DFT results

Within PBEsol, HgK₂SnTe₄ (I4̄2m) is found to have a compression modulus of 19 GPa.
Within r2SCAN, La2RhSn4 (Amm2) is found to have a compression modulus of 67 GPa.
La2CoRhO6 (R-3) was studied in PET-OMat-S (machine-learned potential), where its compression modulus equals 144 GPa.
CdHg₂S₆Zn₃ (P1) was studied in PBEsol, where its compression modulus equals 69 GPa.
MnSbTi (P4/nmm) was studied in PET-OMat-S (machine-learned potential), where its compression modulus equals 103 GPa.
Within SevenNet-0 (machine-learned potential), Bi₂SY₃ (P3̄m1) is found to have a compression modulus of 63 GPa.
Within PBEsol, CaHgP₂Sr (Cmc2₁) is found to have a compression modulus of 52 GPa.
Within MACE-MPA-0 (machine-learned potential), CuMo₆Pt (Pm3̄) is found to have a compression modulus of 296 GPa.
ordered MgTe₀.₅S₀.₅ (Cm) was studied in HSE06, where its compression modulus equals 45 GPa.
Within PBEsol, AgGeP₃Si (Cm) is found to have a compression modulus of 86 GPa.
Ag₃Al₂Cu₂ (R3m) was studied in EAM (force field), where its compression modulus equals 120 GPa.
Al₂LiSc₂ (P4/mbm) was studied in PBEsol, where its compression modulus equals 61 GPa.
ordered BaSn₀.₇₅Ge₂.₂₅ (Cm) was studied in r2SCAN, where its compression modulus equals 40 GPa.
PdCu19 (P4/mmm) was studied in PBEsol, where its compression modulus equals 171 GPa.
Within PBEsol, Al₂Ni₂Y (I4/mmm) is found to have a compression modulus of 119 GPa.
Within r2SCAN, LiMn₃Pt₄Sn₄ (P4̄3m) is found to have a compression modulus of 106 GPa.
Within PBEsol, Cl₆CsInV (P312) (remark: not the ground state) is found to have a compression modulus of 18 GPa.
WMo3P6Sb2 (Cm) was studied in r2SCAN, where its compression modulus equals 159 GPa.
Al₃AsPSb (C222) was studied in PET-MAD-S 1.6 (machine-learned potential), where its compression modulus equals 64 GPa.
Cd₃HgS₄Se₂Zn₂ (P1) was studied in Stillinger-Weber (force field), where its compression modulus equals 67 GPa.
AgRh₂Y₃ (P4/mmm) was studied in MACE-MPA-0 (machine-learned potential), where its compression modulus equals 81 GPa.
ClH₄N phase III was studied in vdW-DF3-opt2, where its compression modulus equals 28 GPa. In the lab, ClH4N (solid, Pm-3m) shows a bulk modulus of 19.7 GPa.
Ca₃CuPd (P2₁/m) was studied in PBEsol, where its compression modulus equals 38 GPa.
Within r2SCAN, MnRhZr₂ (P4/mmm) is found to have a compression modulus of 171 GPa.
Within MACE-MPA-0 (machine-learned potential), Br₂Cl₄CsKMn (I4̄m2) is found to have a compression modulus of 8 GPa.
Within PET-MAD-S 1.6 (machine-learned potential), Si₂TaZr₃ (Fmm2) is found to have a compression modulus of 132 GPa.
Within PBEsol+D3(BJ), AgBa₂O₆Sb (I4/m) is found to have a compression modulus of 122 GPa.
V4GeSiN2 (P-6m2) was studied in PBEsol, where its compression modulus equals 216 GPa.
Al₂CaSi₂Y (C2/m) was studied in r2SCAN, where its compression modulus equals 71 GPa.
S₃Sb₄SeTe₄ (P1) was studied in PBEsol, where its compression modulus equals 23 GPa.
ordered InTe₀.₅Se₀.₅ (R3̄m) was studied in MACE-MPA-0 (machine-learned potential), where its compression modulus equals 37 GPa.
ordered PtIn₁.₅Ga₀.₅ (Pn3̄m) was studied in PET-OMat-S (machine-learned potential), where its compression modulus equals 88 GPa.